Formula	Case	Functional	Remark	Result
monoclinic hafnium(IV) oxide	nitrogen–niobium complex (N_O–Nb_Hf), charge -1, spin 1/2, on the O site with 4 Hf at a mean 2.20 Å, about C1 symmetry, nucleus: Nb with 6 O at 2.05 to 2.26 Å and 1 N at 2.12 Å, part of the defect and with the most spin	PBEsol on HSE06 geometries	-	Voronoi spin population of the atom 0.652 electrons
SiO2(0001) (α-quartz, bare, siloxane termination)	reaction ZrCl4 → ZrCl3* + Cl* (dissociative adsorption), in-plane supercell area of 1.44 nm²	transition-state theory on HSE06-D3(BJ)//r2SCAN+rVV10 with a ωB97M-V cluster correction	r2SCAN+rVV10 missed its lab check on barriers; may be largely strain	log10 reaction rate (s⁻¹ per free site, from the gas, 1 Torr, 100 °C) -43.8; log10 reaction rate (s⁻¹ per free site, from the gas, 1 Torr, 200 °C) -34.4; log10 reaction rate (s⁻¹ per free site, from the gas, 1 Torr, 300 °C) -28.3; log10 reaction rate (s⁻¹ per free site, from the gas, 1 Torr, 400 °C) -23.9; log10(kf/s⁻¹) at 100 °C starting from the adsorbed pre-reaction complex -38.7; log10(kf/s⁻¹) at 200 °C starting from the adsorbed pre-reaction complex -28.1